## B replacing a host Si atom at the Σ5 (210)[001] symmetric tilt GB of diamond-cubic Si, charge number -1, interfacial solute concentration of one atom per 0.99 nm^2
r2SCAN meta-GGA results
remark: not checked against measurements; no finite-size charge correction
min E_seg vs. substitutional solute in bulk Si (E_seg < 0: segregation favored): -0.16 eV

## amorphous In-Ga-Zn oxide (In:Ga:Zn = 1:3:6), mean spectrum of 8 random O atoms, defect-free, quenched sample 7, 1 eV broadening, energy scale calibrated to ZnO's measured peak
LAK with a full core hole on r2SCAN geometries results
remark: such values missed their lab check; a learned potential made the glass
oxygen K-edge XAS onset (0.25 Mb cross-section threshold): 531.83 eV
O K-edge XAS centroid (528–548 eV): 538.57 eV
O K-edge absorption peak energy (single peak): 535.1 eV

## C vacancy with added 3 H near the interface of nitrided SiO2 on the polar faces of 4H-SiC, Si-face 4H-SiC(0001)/nitrided SiO2 interface 1, 3.8 Å on the 4H-SiC side
r2SCAN meta-GGA results
remark: one site in one model; shallow levels aren't counted
favored charge state with the Fermi energy at the 4H-SiC VBM: 1 e
stable charge q for a Fermi energy at the 4H-SiC conduction-band edge: -1 e

## Mo occupying an interfacial Si site in the coherent C54 TiSi2(001)/O-terminated α-quartz SiO2(0001) heterostructure, substituting on the most open Si site, one solute atom per 0.59 nm², matched at 1:1 surface cells, rotated by 0.1°, SiO2 strained by -2.9% and -3.4%, with a the shortest axis and c the longest
r2SCAN meta-GGA results
remark: not checked against measurements; an idealized interface, with no sites tried inside the SiO2; may not be fully relaxed
E_seg vs. substitutional solute in bulk TiSi2 (E_seg < 0: segregation favored): -0.67 eV

## amorphous Ga-Zn oxide (Ga:Zn = 1:5), O atom (bonded to 1 Ga and 2 Zn; 2.73 Å from the defect) at an O vacancy (charge 0; the missing O was bonded to 4 Zn; nearest metals Zn at 1.5 Å, Zn at 1.5 Å, Zn at 1.9 Å, Zn at 2.4 Å and Zn at 3.4 Å)
HSE06 on r2SCAN geometries results
remark: such values missed their lab check; a learned potential made the glass
nuclear quadrupole coupling constant C_Q of ¹⁷O: 3.77 MHz

## product complex of the gas-phase silylation Ti(N(CH3)2)2Cl2 + Si2H6 → Ti(N(CH3)2)(SiH3)Cl2 + SiH3N(CH3)2, singlet state
r2SCAN-D4//ωB97X-D3(BJ) results
remark: not checked against measurements
ΔH(298 K) relative to separated reactants: 38.9 kJ mol⁻¹

## amorphous Ga2O3, Ga atom (bonded to 4 O at 1.83 to 1.87 Å) (the lower in coupling of 2 such), defect-free, quenched sample 6
HSE06 on r2SCAN geometries results
remark: such values missed their lab check; a learned potential made the glass
nuclear quadrupole coupling constant C_Q of ⁷¹Ga: -13.8 MHz

## Al7 B1 N8 (space group #8), vanadium dopant on a boron site, alloy with ordered site occupancies
r2SCAN meta-GGA results
V–N nearest-neighbour bond length for charge +2: 1.83 Å
off-center distance of the V dopant, charge state +2: 0.10 Å
V–N nearest-neighbour bond length for charge 0: 1.99 Å
off-center distance of the V dopant, charge state 0: 0.17 Å
V–N nearest-neighbour bond length for charge -1: 2.09 Å
off-center distance of the V dopant, charge state -1: 0.24 Å

## SiH(OCH3)3 + BH3 → SiH2(OCH3)2 + BH2OCH3 ligand-exchange transition state in the gas phase, singlet PES
ωB97X-D3(BJ) results
length of the breaking Si–O bond: 2.24 Å
Si-O Mayer bond order (breaking bond): 0.30
length of the breaking B–H bond: 1.40 Å
B-H Mayer bond order (breaking bond): 0.42
Si-H distance (forming bond): 1.58 Å
Mayer bond order of the forming Si-H bond: 0.54

## Si3Ge (P-4m2) containing 1.5×10²¹ Tl atoms/cm³ in place of 12.5% of the Ge atoms, ordered alloy supercell, periodic charge-neutral doping, pristine r2SCAN lattice constants, SOC not included
r2SCAN meta-GGA results
remark: not checked against measurements
free-hole count per dopant: 1

## Al(CH3)2Cl on Al/Sc-terminated Al3Sc(111) at an initial Al adatom coverage of 16.4 × 10¹⁴ cm⁻², in-plane cell area 1.16 nm²
rev-vdW-DF2 results
remark: the surface itself rearranges; an adsorbed state may be short-lived
q_ads (Bader): -0.28 e
adsorbate-induced work function change: 0.24 eV
harmonic ν_max of the adsorbate: 3009 cm⁻¹

## bare NiSi(010), in the setting Pnma, whose b is the shortest axis, O atom (bonded to C and Ti) of intact adsorbed Ti(OMe)4, coverage 0.89 per nm²
RPBE ΔSCF on r2SCAN+rVV10 geometries results
remark: not checked against measurements; the thin slab distorts; the surface is metastable, as it has a lower form; partly dissociated, with a bond stretched by over 18%
core-level O 1s binding-energy shift (relative to O bonded to C and Ti in gaseous Ti(OMe)4, after adding the adsorbate-free surface's work function): -0.39 eV

## B2 Zr1 (space group #191), rhenium diffusion by exchange with a vacancy, Zr sublattice, paired with V_Zr, rich limits at the elemental references or the onset of spontaneous vacancy formation, other compounds not considered
PBEsol on r2SCAN geometries results
remark: the same calculation in r2SCAN missed its lab check; may not be converged with the cell's size; diffusion in real samples may be far faster
diffusion activation energy at the equilibrium vacancy concentration under Zr-rich conditions: 11.10 eV
diffusion activation energy at the equilibrium vacancy concentration under B-rich conditions: 7.86 eV

## O vacancy with added H and F near the interface of Si4O5N2 on Si(001), 0.3 Å from interface 1 on the amorphous Si4O5N2 side
HSE06 hybrid DFT results
remark: one site in one model; its depth differs with its charge; not checked against measurements
passivation energy relative to molecular H2 and F2, E_F at Si mid-gap, negative when exothermic: -4.67 eV
passivation reaction energy (negative if exothermic) from HF (Fermi level at mid-gap of Si): -1.76 eV

## Al1 Sc1 (space group #221), bismuth diffusion by exchange with a vacancy, Al-site substitutional–vacancy pair, vacancy also on the Al site
PBEsol on r2SCAN geometries results
remark: not checked against measurements; the whole cell distorts, so it may depend on the cell's size; an upper bound; activation energies built on it missed their lab check
activation energy for migration in three dimensions: 2.53 eV
maximum saddle-point energy of the dopant-moving jumps, with the lowest dopant–vacancy pair as zero: 1.88 eV

## extra O atom at an interstitial site near the amorphous HfO2/amorphous InGaZn4O7 interface, 0.1 Å from interface 2 in a-HfO2, bonded to 1 O for q = +2 and to 2 Hf + 1 In for q = -2
r2SCAN meta-GGA results
remark: one site in one model; a metastable level in HSE06; the defect moves or rebonds away from this site; its depth differs with its charge; the same calculation in HSE06 missed its lab check
E_t − E_v (0/-1), a-InGaZn4O7: 1.29 eV

## monoclinic HfO2 (space group #14), lutetium-niobium pair (Lu_Hf–Nb_Hf), minimum-energy configuration at every charge state
HSE06 hybrid DFT results
remark: not checked against measurements
relaxation volume in charge state 0: 1.3 Å³
strain derivative of the formation energy in charge state 0 under tensile biaxial strain in the (001) plane: -15 meV/%
slope of defect formation energy vs. axial tensile strain, uniaxial stress in the [100] direction, q = 0: -6 meV/%

## B1 MgO, boron-nitrogen pair (B_Mg–N_O), charge -2, atom: N with 1 B at 1.34 Å and 5 Mg at 2.07 to 2.18 Å, part of the defect
PBEsol ΔSCF on r2SCAN geometries results
remark: such values missed their lab check
N 1s binding energy minus that of nitrogen substituting for oxygen in charge state -1: 1.62 eV

## TaBr5/Si-terminated TaSi2(10-12) with an Br precoverage of 6.5 nm⁻², in-plane cell area 1.53 nm²
r2SCAN+rVV10//rev-vdW-DF2 results
remark: the same calculation in rev-vdW-DF2 missed its lab check on clean surfaces
E_ad (negative = bound): -0.55 eV

## Al7 In1 N8 (space group #8), cerium dopant on an indium site, alloy with ordered site occupancies
HSE06 hybrid DFT results
remark: less sure for a partly filled d or f shell; the host's gap may be too narrow; not checked against measurements
(+1/0) thermodynamic transition level above the valence band edge: 2.63 eV
(+1/0) thermodynamic transition level below the conduction band edge: 1.91 eV

## amorphous In-Ga-Zn-O (In:Ga:Zn = 5:1:3), Zn atom (bonded to 5 O; 3.13 Å from the defect) at an O vacancy holding one H (charge -1; as H on metal; the missing O was bonded to 1 In, 1 Ga and 1 Zn; nearest metals Zn at 1.5 Å, In at 2.1 Å, Ga at 2.5 Å, Zn at 3.3 Å and Zn at 3.4 Å)
r2SCAN meta-GGA results
remark: such values missed their lab check; a learned potential made the glass; it may ionize in a larger cell; metals trap two of the electrons, and in HSE06 such forms are almost never as stable as charge +1
C_Q (e²qQ/h) of ⁶⁷Zn: 19.8 MHz
asymmetry parameter η of the electric field gradient tensor: 0.67

## the reaction MoO2Br2* → MoOBr2* + O* on Mo(110) precovered with 10.7 Si per nm², 1.12 nm² cell
rev-vdW-DF2 results
remark: this method missed its lab check on clean surfaces' barriers
E_TS relative to the gas-phase reactant: -1.71 eV

## P vacancy near the interface of coherently strained In0.5Ga0.5P on GaAs(001), distance into In0.5Ga0.5P from interface 1: 3.5 Å, first coordination shell of 2 Ga and 2 In
TASK results
remark: one site in one model; includes a wider rearrangement of the stack; not converged with the cell's size; the same calculation in HSE06 missed its lab check
effective electron correlation energy, U_eff, of the defect in charge state -2: 0.00 eV

## amorphous In-Zn mixed oxide with a molar In-to-Zn ratio of 2:1, In atom (bonded to 5 O; to 6 O without the defect; 2.96 Å from the defect) at interstitial H (charge +1; as a hydroxyl; nearest metals Zn at 2.5 Å, In at 2.6 Å, In at 2.6 Å, Zn at 2.7 Å and In at 2.8 Å)
r2SCAN meta-GGA results
remark: such values missed their lab check, which had only other elements; a learned potential made the glass
quadrupole coupling constant C_Q of ¹¹⁵In: 265 MHz
asymmetry parameter η of the electric field gradient tensor: 0.59